r2SCAN, from the Fermi surface predicts that CrAl3 (I4/mmm, no. 139) has an average plasma frequency of 4.36 eV.
r2SCAN predicts that Nb2Cu3Sb4 (P63/mmc, no. 194) has a calculated band gap of 0.0 eV.
r2SCAN+U gives SrMg4Fe3P16O48 (P-1, no. 2) (remark: the magnetic order is undecided) a magnetic moment per atom of 0.1 μB/atom.
r2SCAN predicts that the (101) surface of ZrNi2Rh (P4/mmm) has a surface energy of 2.4 J/m².
r2SCAN+rVV10 gives a (210)-oriented surface of orthorhombic platinum monogermanide a surface energy of 1.4 J/m².
r2SCAN predicts that ordered ZnTe0.75Se0.25 (P-43m, no. 215) has a theoretical density of 5.55 g cm⁻³, an energy above the lowest-energy combination of other phases of 18 meV per atom and an energy of cohesion of 2.52 eV per atom.
r2SCAN predicts that Ca5CePd6 (Amm2, no. 38) has a theoretical density of 5.78 g cm⁻³, an energy above the lowest-energy combination of other phases of -14 meV per atom, an energy of cohesion of 3.95 eV per atom and a N(E_F) of 0.33 per eV per atom.
r2SCAN+rVV10 gives a (110)-oriented surface of Ta8Zn (I4/mmm, no. 139) a surface energy of 2.7 J/m².